{"formula": "LaP5", "sg": "P21/m", "case": "(001) surface, ending in La over P, from the bulk band edges", "xc": "hybrid DFT (HSE06)", "ionization energy [eV]": 3.71}
{"formula": "(20-1)-oriented monoclinic Sr8RhSi2O14 surface", "sg": "C2", "case": "outermost layer O, subsurface SiO, from the bulk band edges", "xc": "hybrid DFT (HSE06)", "electron affinity [eV]": 3.63}
{"formula": "(130)-oriented orthorhombic SrSc2O4 surface", "sg": "Cmcm", "case": "outermost layer SrO, subsurface 2 O", "xc": "DFT (r2SCAN)", "outer atoms move out from slab middle (O) [Å]": 0.09, "outer atoms move out from slab middle (Sr) [Å]": 0.03}
{"formula": "monoclinic ordered ZrSe0.5S1.5", "sg": "C2/m", "case": "native selenium interstitial, in the growth regime where the defect forms most readily", "xc": "r2SCAN+rVV10 with HSE06 band edges", "remark": "further charges may be stable", "formation energy with Fermi level at valence band top (charge 0) [eV]": 1.46, "formation energy with Fermi level at valence band top (charge -1) [eV]": 2.97, "formation energy with Fermi level at valence band top (charge -2) [eV]": 3.74}